First-principles data

r2SCAN meta-GGA gives strontium nitride chloride (space group R3̄m, #166) (at 600 kelvin) a percentage ratio of third-order to harmonic forces under classical thermal sampling of 24, a percent of heat-carrying phonon scattering due to four-phonon processes of 17 and a coherences' conductivity κC as a percentage of total lattice thermal conductivity of 11.
r2SCAN+rVV10 predicts that Tl2SnS3 (space group C2/m) (remark: has imaginary modes) has a most imaginary phonon frequency of -12 cm^-1, a max. phonon frequency of 380 cm^-1 and a maximum longitudinal phonon frequency at the Gamma point of 380 cm^-1.